Computed values

Calculations on the (110) face of Nb4CoSi (space group P4/mcc) with r2SCAN (remark: on the second side of (110), next to Nb, at a higher saddle than the lowest, with the bond at 1.22 Å) yield a N2 dissociation TS energy (r2SCAN) of -1.615 eV. Calculations on the (10-14) surface of Hf2CN (space group R-3m) with r2SCAN (remark: on (10−14), next to C and Hf, at a higher saddle than the lowest, with the bond at 1.30 Å) yield a N2 dissociation TS energy (r2SCAN) of 1.799 eV. With r2SCAN, we obtain for the (100) face of Ho2Nb3Si4 (space group P21/c) (remark: on (100), next to Ho, Nb and Si, at a higher saddle than the lowest, with the bond at 1.73 Å) a N2 dissociation TS energy (r2SCAN) of 0.103 eV.